First-principles data

body-centered cubic titanium by DFT-LDA (remark: doubtful: it includes the strain energy of another functional's geometry) -> energy relative to the hcp structure 90.95 meV/atom